First-principles data

vacuum-separated ZrO₂ (001) slab containing 8 cation planes and constructed from the antipolar orthorhombic structure (space group Pbca), indices based on a 10.1 × 5.3 × 5.1 Å unit cell, bare surfaces / LDA on r2SCAN+rVV10 geometries (remark: not checked against measurements) / surface energy (mean of both faces): 1.93 J/m² / energy relative to the bulk monoclinic (P21/c) phase: 425.5 meV per cation / energy of the crystal that it was cut from relative to the bulk monoclinic (P21/c) phase: 26.4 meV per cation / magnitude of the difference between its faces' vacuum levels: 0.00 eV
vacuum-separated Hf₀.₅Zr₀.₅O₂ (100) slab containing 6 cation planes and constructed from the antipolar orthorhombic structure (space group Pbca), 4 H₂O adsorbed on each side of the slab per 27 Å² cell, Hf and Zr on alternating planes, indexed to a 10.0 × 5.2 × 5.1 Å bulk cell / r2SCAN on r2SCAN+rVV10 geometries (remark: the same calculation in r2SCAN+rVV10 missed its lab check) / surface energy (mean of both faces, relative to the crystal and free H2O at 0 K): -0.90 J/m² / energy change from the bare film (per H2O taken up, negative if favorable): -1.195 eV
a free-standing (001) film of 6 cation layers cut from tetragonal (P42/nmc) HfO2, indexed on a 3.6 × 3.6 × 5.2 Å cell, 1×2 cell, bare / HSE06 on r2SCAN+rVV10 geometries (remark: not checked against measurements; it may have no barrier to the lower form; only metastable) / surface energy (mean of both faces): 1.33 J/m² / energy relative to the bulk monoclinic (P21/c) phase: 507.4 meV per cation / magnitude of the difference between its faces' vacuum levels: 0.00 eV
freestanding anatase (I41/amd) TiO₂ (101) slab with 4 cation layers, 2×1 in-plane cell, uptake of 2 HF per face per 39 Å² / r2SCAN+rVV10 (remark: not checked against measurements) / surface energy (mean of both faces, relative to the crystal and free HF at 0 K): -0.36 J/m² / energy change from the bare film (per HF taken up, negative if favorable): -1.453 eV